Calculations on the (010) facet of TlErZnS$_{3}$ (Cmcm, no. 63) with HSE06, as a correction to r2SCAN+rVV10 (remark: 4f levels left out) yield an electron affinity χ calculated with HSE06 of 1.86 eV.